crystal	symmetry	theory	result
CuTi3V2(PO4)6	P1, #1	r2SCAN+U	volume 12 Å³/atom
CaRuZn3	Cmcm, #63	r2SCAN meta-GGA	ratio of absorption cross-section to particle volume for a small sphere suspended in water at wavelengths of 400 to 700 nm 15 μm²/μm³; ratio of absorption cross-section to particle volume for a small sphere suspended in water at wavelengths of 700 to 1350 nm 5.4 μm²/μm³